- RuNb2 (001) surface (I4/mmm, #139), 19.1-Å-thick slab: r2SCAN work function Φ 4.09 eV
- In3Bi2SbTe9, nanosheet: HSE06 calculated largest energy gap near the Fermi level 0.662 eV, calculated HOMO-LUMO energy gap ΔEHL 0.662 eV
- SnLaMg (P31m, #157), neutral missing tin atom (VSn) (next to 3 La and 6 Mg), simulation box of 27 atoms: PBEsol D(E) averaged from about 0.4 eV below to about 0.4 eV above EF 0.776 states/eV per atom
- AlIn2Mg9 (P4/mmm, #123): PBEsol D(E) averaged from about 0.4 eV below to about 0.4 eV above EF 0.405 states/eV per atom
- Co4Mn (I4/m, #87): PET-OMat-S (machine-learned potential) min. optical phonon freq. at Γ (imag. as negative) 169.5 cm⁻¹
- MoTiZr2C4 (C2/m, #12), neutral missing titanium atom (VTi), simulation box of 32 atoms: HSE06 D(E) averaged from about 0.4 eV below to about 0.4 eV above EF 0.184 states/eV per atom
- PtSmSi (110) surface (I41md, #109), 5.9-Å-thick slab: PBEsol surface formation energy 1.28 J m-2
- Ir5Ta4Hf (110) surface (P4/mmm, #123), 4.1-Å-thick slab: HSE06 D(E) averaged from about 0.2 eV below to about 0.2 eV above EF 0.690 states/eV per atom
- PdRb2N2O4Cl2 (100) surface (Cmce, #64), 7.6-Å-thick slab: r2SCAN ionisation energy 5.18 eV
- ZrCuTlSe3 (110) surface (Cmcm, #63), 11.0-Å-thick slab: HSE06 calculated min. direct gap 1.653 eV
- AuPt3La4 (Pmm2, #25), neutral interstitial lanthanum (La_i), simulation box of 32 atoms: HSEsol D(E) averaged from about 0.4 eV below to about 0.4 eV above EF 0.620 states/eV per atom
- NiAs-type titanium monoselenide (11-20) surface, 8.4-Å-thick slab: r2SCAN D(E) averaged from about 0.2 eV below to about 0.2 eV above EF 0.772 states/eV per atom
- GaNb4Te6Se2 (Imm2, #44), neutral tellurium-on-selenium antisite (TeSe), 26-site supercell, all Δμ = 0 relative to the elemental phases: PBEsol defect formation enthalpy ΔHf 0.79 eV
- Ga2IrCr (110) surface (Fm-3m, #225), 6.4-Å-thick slab: HSE06 (remark: doubtful: it includes the strain energy of another functional's geometry) surface formation energy 1.16 J m-2
- SnPb2MgSe4 (010) surface (C2/m, #12), 10.4-Å-thick slab: WC calculated band gap 0.22 eV
- TiTa3C4 (R-3m, #166): MACE-MPA-0 (machine-learned potential) volume per atom 10.9 Å³/atom